formula  symmetry  system  observed  functional  remark  result
Ag2CdGeS4  I-42m  +1% [100] uniaxial strain  -  r2SCAN  without LO-TO splitting  highest zone-center phonon 370 cm-1
CdAlPSe  R3m  -  -  LDA  without LO-TO splitting  highest zone-center phonon 414 cm-1
Sr2RuAgN  P4/mmm  -  -  PBEsol  without LO-TO splitting  highest zone-center phonon 727 cm-1
Ta2Pt  I4/mmm  -  -  HSE06  without LO-TO splitting  highest zone-center phonon 175 cm-1
C16 Zr2Ni  -  +0.75% [110] uniaxial strain  unstrained Zr2Ni (I4/mcm): density = 7.234 g/cm³ (single crystal, 293 K); unstrained Zr2Ni (I4/mcm): a = 6.477, c = 5.241 Å  r2SCAN  -  lattice constant a 6.476 Å; lattice constant c 5.237 Å; density 7.293 g/cm³; mean distance to the nearest neighbour 2.708 Å; shortest distance from Zr to its first shell of neighbours 2.742 Å; longest distance from Zr to its first shell of neighbours 3.445 Å
NbNiSi  P4/nmm  -  -  HSE06  -  density of states within about 0.2 eV of the Fermi level 0.604 states/eV per atom
Li2MgZnSb2  P-4m2  -  -  HSE06  -  theoretical smallest direct gap 1.527 eV
Ag2HgGeTe2Se2  C2  -  -  r2SCAN  -  density 6.424 g/cm³; mean distance to the nearest neighbour 2.555 Å; lattice constant a 13.69 Å; lattice constant b 6.152 Å; lattice constant c 6.130 Å; β of the conventional cell 115.4 °